Simulation summary

According to r2SCAN ΔSCF, an O atom (of a hydroxyl; neighbours In at 2.14 Å (which has 5 O), In at 2.22 Å (6 O), In at 2.33 Å (5 O); H at 1.001 Å; 1.0 Å from the defect) at interstitial H (charge +1; as a hydroxyl; nearest metals In at 2.5 Å, In at 2.6 Å, In at 2.7 Å, In at 2.9 Å and In at 3.0 Å) in amorphous In-Zn-O with In:Zn = 5:1 (remark: a learned potential made the glass; without the cell's charged background, about 0.2 eV higher per unit of positive charge) has an O 1s binding energy relative to the average for oxygen in the defect-free film of 1.82 eV. According to LAK on r2SCAN geometries, a Zn atom (bonded to 4 O; 3.97 Å from the defect) at an O vacancy holding one H (charge -1; as H on metal; the missing O was bonded to 1 In, 2 Ga and 1 Zn; nearest metals Ga at 1.6 Å, In at 1.8 Å, Ga at 2.1 Å, Zn at 2.6 Å and Zn at 3.6 Å) in amorphous In-Ga-Zn-O (In:Ga:Zn = 1:2:1) (remark: such values missed their lab check; a learned potential made the glass; metals trap two of the electrons, and in HSE06 such forms are almost never as stable as charge +1) has a zinc-67 quadrupolar coupling C_Q of 16.8 MHz.